First-principles data

(101)-oriented CuGaAl surface in P4/nmm, 9.9 Å thin film; DFT-LDA (remark: doubtful: it includes the strain energy of another functional's geometry); surface energy 1.3 J m-2
(101)-oriented Ca$_{9}$In$_{4}$ surface in I4/m, 14.7 Å thin film; MS-B86bl (remark: doubtful: it includes the strain energy of another functional's geometry); surface energy 0.6 J m-2
Au8InSn2 in C2/m, (100) surface, 7.4 Å film; HSE06 hybrid DFT (remark: doubtful: it includes the strain energy of another functional's geometry); surface energy 0.5 J m-2
InGaTe2 in I4/mcm, (101) surface, 5.2 Å film; HISS (remark: doubtful: it includes the strain energy of another functional's geometry); surface energy 0.1 J m-2
(110)-oriented perite PbBiO$_{2}$Cl surface, 10.2 Å thin film; DFT-LDA; surface energy 0.6 J m-2
(110)-oriented Au$_{2}$Ag$_{7}$Ga$_{2}$ surface in C2/m, 13.9 Å thin film; HSE06 hybrid DFT (remark: doubtful: it includes the strain energy of another functional's geometry); surface energy 0.7 J m-2
(100)-oriented SrCo$_{2}$PAs surface in I4mm, 5.7 Å thin film; r2SCAN meta-GGA (remark: doubtful: it includes the strain energy of another functional's geometry); surface energy 1.4 J m-2
(010)-oriented VMo$_{3}$ surface in Immm, 8.7 Å thin film; HSE12s (remark: doubtful: it includes the strain energy of another functional's geometry); surface energy 3.3 J m-2
(100)-oriented CaAg$_{2}$GeSi surface in I4mm, 8.5 Å thin film; DFT-LDA (remark: doubtful: it includes the strain energy of another functional's geometry); surface energy 1.2 J m-2
(110)-oriented CoGaGe surface in F$\bar{4}$3m, 5.9 Å thin film; HSE06 hybrid DFT (remark: doubtful: it includes the strain energy of another functional's geometry); surface energy 1.3 J m-2
(101)-oriented K$_{2}$SCl$_{4}$Br$_{2}$ surface in I4/m, 11.3 Å thin film; HSE06 hybrid DFT; surface energy 0.1 J m-2
(100)-oriented Mn$_{5}$Fe surface in Cmmm, 10.5 Å thin film; MACE-MPA-0 (machine-learned potential); surface energy 2.6 J m-2
(100)-oriented VIr$_{5}$ surface in Cmmm, 7.6 Å thin film; vdW-DF2 (remark: doubtful: it includes the strain energy of another functional's geometry); surface energy 2.8 J m-2
(100)-oriented IrIn$_{5}$ surface in I4/mcm, 3.5 Å thin film; PET-OMat-S (machine-learned potential); surface energy 0.6 J m-2
(001)-oriented Hf$_{2}$CrN$_{3}$ surface in I4/mmm, 19.7 Å thin film; PET-OMat-S (machine-learned potential); surface energy 0.8 J m-2
(101)-oriented VCu$_{2}$ surface in I4/mmm, 9.8 Å thin film; WC (remark: doubtful: it includes the strain energy of another functional's geometry); surface energy 2.3 J m-2